Computed values

rev-vdW-DF2 run on reaction Ru(C6H6)(tmm)* → Ru(cyclo[CCHCHCHCHCH])(tmm)* + H* on Ru(0001) precovered with 10.1 O per nm², 1.59 nm² cell, tmm: trimethylenemethane (remark: this method missed its lab check on clean surfaces' barriers) finished: activation barrier relative to the adsorbed reactant = 0.95 eV, transition-state energy relative to that on the clean surface, both referenced to the gas phase = 0.93 eV
rev-vdW-DF2//r2SCAN+rVV10 run on hydroxylated cubic bixbyite In₂O₃(111) with 3.4 bridging OH groups per nm², reaction O-InMe2* + H2O2 → O-InMe(OMe)* + H2O (oxidant's insertion; following O-H* + InMe3 → O-InMe2* + CH4; the grafted In is bonded to one O and one OH of the surface), 1.78 nm² cell (remark: not checked against measurements; a higher saddle may lie on the way; a lower path may exist; other bonds change too; the barrier may be largely the molecule's release from another site) finished: activation barrier relative to the adsorbed state = 1.18 eV, energy of the transition state above the separated reactants = -0.12 eV, reverse barrier (largest rise from a minimum to a saddle) = 3.40 eV
rev-vdW-DF2 run on Al(CH₃)I₂* dissociation to Al(CH₃)I* + I* at the (110) surface of molybdenum finished: d_TS(Al-I), breaking bond = 3.78 Å, magnitude of the imaginary frequency at the transition state in the rigid-slab approximation = 43 cm-1, Q_ads^TS (Bader, net) = -0.40 e
optB88-vdW//rev-vdW-DF2 run on reaction Ni(iPr-amd)2* → Ni(CH3CH(CH3)NC(CH3)NC(CH3)CH3)(iPr-amd)* + H* on Al/Ni-terminated NiAl(110) precovered with 0.6 iPr-amd per nm², 1.64 nm² cell, iPr-amd: N,N'-diisopropylacetamidinate (remark: the same calculation in rev-vdW-DF2 missed its lab check on clean surfaces' barriers; the layer rearranges into a higher form than its reference, and a lower one may exist) finished: activation barrier relative to the adsorbed reactant = 1.47 eV
DFT-r2SCAN run on non-crystalline In–Ga–Zn oxide with [In]:[Ga]:[Zn] = 1:1:2, O atom (bonded to 2 In and 1 Ga; 3.21 Å from the defect) at an O vacancy with one H 4.3 Å away (charge -1; as H on metal; the missing O was bonded to 2 In and 2 Zn; the metals nearest to the vacant site are In at 1.7 Å, Zn at 1.9 Å, Zn at 2.0 Å, Zn at 2.6 Å and Zn at 3.3 Å) (remark: not checked against measurements; a learned potential made the glass; it may ionize in a larger cell; metals trap two of the electrons, and in HSE06 such forms are almost never as stable as charge +1; includes a lasting rearrangement of the glass; without the cell's charged background, about 0.2 eV higher per unit of positive charge; with the core hole its sign may differ) finished: initial-state ΔBE(O 1s) vs. the O mean in the defect-free film = 0.15 eV, initial-state O 1s core-level shift (CLS) from the same atom's binding energy in the pristine structure = -0.03 eV
r2SCAN+rVV10 run on clean Ir(111) surface, band of the skeletal bend at CH bonded to two C and Ru (mixed with the bend of CH bonded to two C and Ir; skeletal bend at Ru bonded to five C and three Ir; the higher in wavenumber of 2 such; 2 modes per cell) at the reacting site after the step RuCp2 → Ru(C5H5)* + C5H5*, 1.0 nm² cell (remark: not checked against measurements; the product may have lower forms) finished: infrared intensity I_⊥ (per cell, field perpendicular to the surface plane) = 4.0 km/mol
r2SCAN + transition-state theory with a kT/h prefactor run on near-interface Si dangling bond backed by three Si, HfSiO₄ on Si(001), 0.6 Å into the Si from interface 1, the upper (001) face of Si against HfSiO4, total charge 0, reaction: Si-H + HCl → Si-Cl + H2 (remark: one path at one site in one model; not checked against measurements) finished: log10 of the ZPE-corrected forward rate constant in s⁻¹ at 125 °C = 8.4, log10 of the ZPE-corrected forward rate constant in s⁻¹ at 400 °C = 10.5, log10(k_reverse [s⁻¹]) at 125 °C, incl. ZPE = -2.1, log10(k_reverse [s⁻¹]) at 400 °C, incl. ZPE = 4.2
r2SCAN-D4//ωB97X-D3(BJ) run on the gas-phase abstraction Rh(EtCp)(chd) + CH3 → Rh(cyclo[C(CH2CH2)CHCHCHCH])(chd) + CH4, chd: 1,3-cyclohexadiene (remark: the same calculation in ωB97M-V missed its lab check on transition metals' reaction enthalpies) finished: ΔH of reaction at 298 K = -20.1 kJ mol⁻¹
RPBE + harmonic transition-state theory on rescaled r2SCAN geometries and vibrations run on an extra C atom in amorphous W64B20N16, mean over cells, no tunneling (remark: not checked against measurements; a cell of the glass isn't fully settled; the settled glass's own saddles weren't calculated, which makes the barrier unsure; an unconverged hop may be higher; a site's energy may be too low, if the glass itself settled; a most stable site has a host atom moved to another place, and a lower one may have been missed; for H in metallic glasses such barriers are mostly above the measured ones; a learned potential made the glass; may be off by several orders of magnitude) finished: log10 of the diffusion coefficient in m²/s at 25 °C = -49.4, log10 of the diffusion coefficient in m²/s at 100 °C = -40.8, log10 of the diffusion coefficient in m²/s at 400 °C = -25.5
r2SCAN on HSE06 geometries run on rutile germanium dioxide, Pd at the Ge position, charge -1, spin 1/2, about C2h symmetry, nucleus: Ge with 6 O at 1.87 to 1.92 Å, 3.42 Å from the atom with the most spin, mean of 2 alike (remark: the isotropic part lacks core polarization) finished: a_iso(⁷³Ge) = -2.32 MHz, anisotropic ⁷³Ge hyperfine coupling constant b (A∥ = a + 2b) = -0.07 MHz
harmonic transition-state theory on rev-vdW-DF2 run on reaction Hf(cyclo[C(CH2)CHCHCHCH])(MeCp)* → Hf(MeCp)* + cyclo[C(CH2)CHCHCHCH]* on Si-terminated HfSi(210) (axes b < c < a) (remark: this method missed its lab check on barriers) finished: log10 of the reverse rate constant in s⁻¹ at 300 °C, per site at unit coverages = 8.7
RPBE on r2SCAN geometries run on OsAl (Pm-3m, No. 221), Ni diffusing by the vacancy mechanism, on Os's site, paired with a vacancy of Os (remark: the same calculation in r2SCAN missed its lab check; an upper bound) finished: extrinsic diffusion activation energy (fixed vacancy concentration) = 2.71 eV